Computed values

crystal; symmetry; method; result
Ba2NiPd; R3m; r2SCAN+rVV10; "unscreened plasma frequency 2.17 eV; root-mean-square Fermi velocity 3.23 ×10⁵ m/s; λ × ρ0 41.6 ×10⁻¹⁶ Ω m²; minimum plasma energy ħω_p 1.98 eV; largest principal plasma frequency 2.49 eV; ρλ product along the best axis 37.8 ×10⁻¹⁶ Ω m²"
Ir4MgB4; P4_2/n; DFT-r2SCAN; DOS at the Fermi level 0.47 per eV per atom
SnAuSe4; C2/m; r2SCAN+rVV10; Fermi-level DOS including spin-orbit effects 0.29 per eV per atom
Cs2WBr2Cl4; I4/mmm; r2SCAN+U+rVV10; Cl 3p-band center vs. VBM (occupied states) -2.60 eV